Within r2SCAN + spin-orbit coupling, SnRhS (space group #14) is found to have a hole-band spin splitting of 0.00 meV, a valence-band spin-splitting coefficient α of 0.00 eV Å, a spin splitting of the conduction band of 0.00 meV and a k-linear conduction-band spin-splitting coefficient of 0.00 eV Å.
SnScTlCl6 (space group #149) was studied in r2SCAN + spin-orbit coupling, where its hole-band spin splitting equals 0.00 meV, its valence-band spin-splitting coefficient α equals 0.05 eV Å and its spin splitting of the conduction band equals 61 meV.
Within r2SCAN + spin-orbit coupling, Hf2ON2 (space group P1) is found to have a hole-band spin splitting of 0.00 meV, a spin splitting of the conduction band of 0.00 meV and a k-linear conduction-band spin-splitting coefficient of 0.06 eV Å.
Within r2SCAN + spin-orbit coupling, PaMgSbO6 (space group #163) is found to have a hole-band spin splitting of 0.00 meV, a valence-band spin-splitting coefficient α of 0.00 eV Å, a spin splitting of the conduction band of 0.00 meV and a k-linear conduction-band spin-splitting coefficient of 0.00 eV Å.